crystal	space group	system	functional	remark	result
rhombohedral CuSiO3 (copper metasilicate)	#148	-	PBEsol	-	N(E) within ~0.2 eV of EF 0.544 states/eV per atom; DOS spin polarization near EF -99.65 %; largest local magnetic moment (spin contribution) 0.631 μ_B
monoclinic In2BiSbTe6	#8	-	PET-OMat-S (machine-learned potential)	doubtful: it includes the strain energy of another functional's geometry	E_form -0.20 eV atom⁻¹
tetragonal Ga3Rh2Ni	#123	-	r²SCAN	-	E_form -0.59 eV atom⁻¹
cubic MgO2 (magnesium peroxide)	#205	-	SevenNet-0 (machine-learned potential)	without LO-TO splitting	highest phonon wavenumber at q = 0 (without LO–TO splitting) 741 1/cm
TaNb2S6H3	Cm	-	HSE06+D3(BJ)	-	calculated bandgap 2.30 eV
monoclinic AlInS3	#9	-	HSE06	-	E_form -0.93 eV atom⁻¹
hexagonal NiRh3Mo2	#187	-	r²SCAN	doubtful	bulk modulus K 253 GPa
orthorhombic AgYS2	#19	-	r²SCAN	without LO-TO splitting	highest phonon wavenumber at q = 0 (without LO–TO splitting) 336 1/cm
orthorhombic ZnCuY	#63	-	HISS	-	calculated bandgap 0.00 eV
trigonal CuNiIr	#156	-	r²SCAN	-	lowest zone-center optical phonon frequency (negative if imaginary) 101.7 1/cm
TaMo3CN	Imm2	-	HSE06	doubtful: it includes the strain energy of another functional's geometry	E_form -0.33 eV atom⁻¹
InGa2BAs4	R3m	-2.4% biaxial strain in the (0001) plane	HISS	doubtful	calculated Eg (direct) 0.527 eV